Computed values

Task: estimate the r2SCAN on r2SCAN+rVV10 geometries result for the adsorbed product of the step O-AlMe2* + H → O-AlMe(CH2)* + H2 (earlier: AlMe3 monomer binds at O-H and loses Me as CH4) on α-cristobalite SiO2(101) with 4.9 single silanols per nm² (coverage 0.61 per nm²) (remark: the product may have lower forms).
Answer: adsorbate-induced vacuum level shift relative to the adsorbate-free surface -0.02 eV